Ti5Ru6Sb (Immm), neutral titanium vacancy (V_Ti) (site 3 of 3), 24-atom supercell, referenced to the pure elements / MACE-MPA-0 (machine-learned potential) / defect formation energy 3.24 eV
PdCo7Si2Ge2 (Pm), neutral boron in an interstitial position (B_i), 24-atom supercell, referenced to the pure elements / r2SCAN / defect formation energy 1.26 eV